Calculated properties

* (0001) CaY₃Ir₈ surface [No. 160]: r2SCAN r2SCAN E_ads(N₂, molecular) -0.43 eV
* NiB [Cmcm], (100) surface: r2SCAN r2SCAN E_ads(N₂, molecular) -0.75 eV
* (112) MnFeGa₂ surface [No. 139]: r2SCAN r2SCAN E_ads(N₂, molecular) -0.29 eV
* Nd2Co2Al [Immm], (001) surface: r2SCAN r2SCAN E_ads(N₂, molecular) -0.83 eV
* (10-10) Hf₄SiN₃ surface [No. 194]: r2SCAN r2SCAN E_ads(N₂, molecular) -1.01 eV
* (110) La₃ZnO surface [No. 74]: r2SCAN r2SCAN E_ads(N₂, molecular) -3.11 eV
* (010) Ti₃CO₂ surface [No. 70]: r2SCAN r2SCAN E_ads(N₂, molecular) -0.72 eV
* (001) Mn₄Co₅Ga surface [No. 123]: r2SCAN r2SCAN E_ads(N₂, molecular) -0.27 eV
* (10-10) GaHf₃N₂ surface [No. 194]: r2SCAN r2SCAN E_ads(N₂, molecular) -1.00 eV
* Nb7Rh [R-3m], (11-20) surface: r2SCAN r2SCAN E_ads(N₂, molecular) -3.03 eV
* (100) MgHf₃N₄ surface [No. 221]: r2SCAN r2SCAN E_ads(N₂, molecular) -0.39 eV
* (100) CaIr₂GaGe surface [No. 107]: r2SCAN r2SCAN E_ads(N₂, molecular) -0.90 eV
* Ca2ZnGa3 [Cm], (20-1) surface: r2SCAN r2SCAN E_ads(N₂, molecular) -0.28 eV
* antiperovskite Sc3InN [Pm-3m], (100) surface: r2SCAN r2SCAN E_ads(N₂, molecular) -3.89 eV
* (10-10) Nb₂AlC MAX phase surface: r2SCAN r2SCAN E_ads(N₂, molecular) -0.67 eV